Calculated properties

Calculations on the dissociative attachment of a free electron to SiCl3I (gas phase, products SiCl2I⁻ and Cl) with r2SCAN-D4//ωB97X-D3(BJ) (remark: not checked against measurements) yield an E_th (thermochemical, 0 K) of 1.55 eV.
Calculations on electron-impact dissociative attachment of WF3Cl2 gas forming WF2Cl2 and F⁻ with B2GP-PLYP-D3(BJ)//ωB97X-D3(BJ) (remark: not checked against measurements) yield an E_th (thermochemical, 0 K) of 1.49 eV.
Calculations on the gas-phase dissociative electron attachment e⁻ + RuMe2 → RuMe + CH3⁻ with ωB97M-V//ωB97X-D3(BJ) (remark: not checked against measurements) yield an E_th (thermochemical, 0 K) of 2.25 eV.
With CCSD(T)//ωB97X-D3(BJ), we obtain for the NH2⁺ + ZrCl(NH2)2 + 2e⁻ fragmentation channel of gas-phase ZrCl(NH2)3 under electron impact (remark: not checked against measurements) an E_th (thermochemical, 0 K) of 15.40 eV.